According to DFT-r2SCAN, Hf4GaC2 in #166 has an elastic shear modulus of 100 GPa and a Young's modulus E of 244 GPa.
At the r2SCAN+rVV10 level, InAsS in #11 shows an elastic shear modulus of 33 GPa and a Young's modulus E of 84 GPa.